Calculated properties

Within WC, a sheet of MgGeI4 is found to have a calculated minimum direct energy gap of 2.581 eV.
Within GGA-PBE, BiAsO4 (bismuth(III) arsenate) (I41/a) (ε_biax = -2% in the (001) plane) is found to have an out-of-plane strain ε_⊥ for the (001) orientation of 2.277 %.
Ac2ZnSn (Fm-3m) was studied in MACE-MPA-0 (machine-learned potential), where its volume per atom equals 32.6 A^3/atom.
ZrNbO4 (P4/mmm) (shear strain of +2.25% between the [110] and [001] directions) was studied in GGA-PBEsol, where its DOS near E_F (about ±0.2 eV) equals 0.718 states/eV per atom, its elastic strain energy equals 1.039 meV/atom and its shear stress τ equals 1.423 GPa.